DFT results

formula  symmetry  functional  shear modulus G [GPa]  elastic modulus (E) [GPa]
Ba2PdH4  I4/mmm  r2SCAN+rVV10  12  32
Mg2Ta2Mo3N8  Cmcm  r²SCAN  200  484